## In4AsP3 (P-43m), interstitial N, an ordered alloy, in the growth that favours it most, with chemical potentials relative to the elements of -1.03 eV for N
r2SCAN+rVV10 with HSE06 band edges results
remark: a lower state may be missing; not checked against measurements
energy of formation for net charge +3 with the electron chemical potential at the VBM: 3.63 eV
energy of formation for net charge +2 with the electron chemical potential at the VBM: 3.02 eV
energy of formation for net charge +1 with the electron chemical potential at the VBM: 2.87 eV
energy of formation for net charge 0 with the electron chemical potential at the VBM: 3.23 eV
energy of formation for net charge -1 with the electron chemical potential at the VBM: 4.53 eV
ΔHf (EF = E_VBM + Eg/2): 3.23 eV